Crystal & Functional & Remark & Proposed-path barrier height above the adsorbed initial state [eV] \\
\hline
SiF$_{2}$CH$_{3}$* → SiFCH$_{3}$* + F* on the Si-terminated tetragonal WSi$_{2}$(112) surface & optB88-vdW//rev-vdW-DF2 & the same calculation in rev-vdW-DF2 missed its lab check; the surface itself rearranges; the barrier may be far too high, as the top wasn't joined to the reactant; no saddle, as the path falls straight to the products & 0.45 \\